Q: What does phonons at Γ and the response to a field (r2SCAN) give for SrV2O6 in Pbcn?
A: The static permittivity, as AMSET was given it is 21.1 and the polar phonon's effective energy is 61 meV.

Q: What does DFT (r2SCAN) give for GaGeTe in R-3m?
A: The electron-phonon coupling λ with 0.05 electrons per atom in r2SCAN is 0.34, the logarithmic mean energy of the phonons that couple with 0.05 electrons per atom in r2SCAN is 9.3 meV, the superconducting temperature by anisotropic theory with 0.05 electrons per atom in r2SCAN is 0.2 K and the superconducting temperature with 0.05 electrons per atom in r2SCAN is 0.1 K.

Task: estimate the Boltzmann equation in r2SCAN+rVV10 result for Cs₂HfS₃ in Cmcm (temperature: 50).
Answer: mean lattice thermal conductivity at 50 K by the Boltzmann equation in r2SCAN 3.48 W/(m K), lattice thermal conductivity in its worst direction at 50 K by the Boltzmann equation in r2SCAN 2.82 W/(m K), ratio of the best direction's lattice thermal conductivity to the worst's at 50 K by the Boltzmann equation in r2SCAN 1.52, mean width of the phonons, as a share of their frequency, at 50 K by the Boltzmann equation in r2SCAN 0.75 % and share of the lattice thermal conductivity that is tunnelling between modes at 50 K by the Boltzmann equation in r2SCAN 0.95 %

Q: What does DFT (r2SCAN) give for MgAl₇ in Fm-3m (wavelength: 555, thickness: 10)?
A: The yellowness b* is -1, the chroma C* is 2, the share of sunlight that a flat surface absorbs is 12 %, the transmittance of daylight through a film 10 nm thick is 6.9 %, the width of the hyperbolic range of photon energy is 0.00 eV and the contrast of the reflectance between polarisations at 555 nm is 0 points.